[DFT (r2SCAN)] Co3Fe [#123] (remark: not the ground state; doubtful: it includes the strain energy of another functional's geometry): E_f = 0.15 eV/atom
[DFT (PBEsol)] Mg2CdZn2Se5 [Imm2]: isotropic aggregate V_S = 2.044 km s⁻¹, Θ_D (elastic) = 234.0 K
[DFT (r2SCAN)] CoPdNi2Si8 [Cm]: atomic volume = 13.5 A^3/atom
[DFT (PBEsol)] Sc2GaAl2As5 [#44]: atomic volume = 24.7 A^3/atom
[DFT (PBEsol)] RuCo4Ni2 [Cm]: electronic density of states near the Fermi level (within about 0.2 eV) = 1.322 states/eV per atom, spin polarization near the Fermi level = -28.81 %, largest on-site spin moment = 1.581 μ_B
[DFT (PBEsol)] MoN (molybdenum mononitride) [#194]: electronic density of states near the Fermi level (within about 0.2 eV) = 0.377 states/eV per atom, relative energy E_rel (reference: P63mc structure) = 8.91 meV per atom
[DFT (PBEsol)] PbSi5C3Ge3 [#156], uniaxial [1-100] strain of +1.5%: atomic volume = 16.9 A^3/atom
[DFT (PBE)] MgCdGa4O8 [#216], +2% biaxial strain in (001), no Poisson relaxation: mean nearest-neighbour distance = 2.049 angstrom, minimum distance from Mg to its nearest neighbors = 2.074 angstrom, distance from Mg to its farthest first-shell neighbor = 2.074 angstrom
[DFT (r2SCAN)] Na2Fe2O3F2 [#12]: largest on-site spin moment = 3.940 μ_B
[PET-OMat-S (machine-learned potential)] Ag2CdPb [#216]: lowest ω_opt(Γ) (< 0 if imaginary) = 54.65 1/cm
[DFT (r2SCAN)] Mn2BiI [P3m1]: magnetic moment = 0.00 μ_B/atom
[PET-OMat-S (machine-learned potential)] Mo4Re [C2/m], +1% biaxial strain in the (001) plane: atomic volume = 15.8 A^3/atom
[PW91] AgGaOS [#25], biaxially strained by -3.6% in the (010) plane: atomic volume = 17.3 A^3/atom
[DFT (PBEsol)] AlBN2 [#156], at p = 16 GPa: hole conductivity effective mass (directional harmonic mean) = 0.895 m₀
[GFN1-xTB (tight binding)] WSSe, sheet: lowest ω_opt(Γ) (< 0 if imaginary) = 97.39 1/cm
[DFT-LDA] MgCdZn2Te4 [#8], biaxially strained by +2.25% in the (001) plane: hole conductivity effective mass (directional harmonic mean) = 0.177 m₀
[PET-MAD-S 1.6 (machine-learned potential)] vacancy-ordered double perovskite Rb2WCl6 [#225]: Voigt–Reuss–Hill shear modulus = 5.70 GPa, polycrystalline Young's modulus (Hill) = 15.13 GPa, C11 = 18.34 GPa, C12 = 12.84 GPa, C44 = 9.24 GPa, ν_VRH = 0.328
[PW91] Pt2Ni2GeSi3 [Pm]: E_f = -0.50 eV/atom
[MACE-MPA-0+D3(BJ) (machine-learned potential)] Li8SiO6 (octalithium silicate) [#185]: E_f = -2.37 eV/atom
[DFT (PBE)] ordered Mg0.5Zn0.5Se [#115], biaxially strained by +0.5% in the (100) plane: atomic volume = 25.4 A^3/atom
[DFT (PBEsol)] SrSnNbTiO6 [#216], biaxially strained by +1.5% in the (001) plane: calculated E_g = 0.00 eV
[AM05] Au3CdSn [P3m1]: electronic density of states near the Fermi level (within about 0.2 eV) = 0.288 states/eV per atom
[DFT (r2SCAN)] Nb2SnO6 [#164], at p = 6 GPa: volumetric strain = -3.610 %
[DFT (PBEsol)] BaTe3 (barium tritelluride) [#113], uniaxial [100] strain of +2.4%: atomic volume = 33.6 A^3/atom
[DFT (PBE)] InBeAs [#194]: electronic density of states near the Fermi level (within about 0.2 eV) = 0.231 states/eV per atom
[WC] SnZnSeTe [#156] (remark: without LO-TO splitting): highest phonon wavenumber at q = 0 (without LO–TO splitting) = 195 1/cm
[DFT (r2SCAN)] SrS2 (strontium disulfide) [#139]: effective mass of electrons = 1.08 m₀
[SCAN] β-LiAl [Fd-3m]: electronic density of states near the Fermi level (within about 0.2 eV) = 0.119 states/eV per atom
[DFT (PBEsol)] Sr2ZrRuO6 [#87], at p = 3 GPa: magnetic moment = 0.20 μ_B/atom
[DFT (PBEsol)] BaVO2S [Pmm2], +0.75% uniaxial strain along [010]: electronic density of states near the Fermi level (within about 0.2 eV) = 0.421 states/eV per atom, spin polarization near the Fermi level = 76.27 %, largest on-site spin moment = 0.718 μ_B
[DFT (PBEsol)] Be3ZnO3S [#6] (remark: doubtful): hole conductivity effective mass (directional harmonic mean) = 0.579 m₀
[DFT (r2SCAN)] GaTe (gallium telluride), ultrathin sheet: conduction band minimum below the vacuum level = 3.71 eV